We ran r²SCAN+rVV10 on the band of the antisymmetric deformation of CH3 bonded to N (2 modes per cell) at the reacting site after the step (O)2Hf(NEtMe)2* + H2O → (O)2Hf(NEtMe)(OH)* + HNEtMe (earlier: Hf(NEtMe)4 binds at O-H and loses NEtMe as HNEtMe, then the grafted group loses NEtMe as HNEtMe to another O-H) on SiO$_{2}$ (amorphous, surface OH: 4.1 nm⁻²) (1.5 nm² cell) (remark: not checked against measurements; one small patch, and a learned potential made the glass; the product may have lower forms) and found that its infrared intensity (per cell, field normal to the surface) is 3.1 km/mol.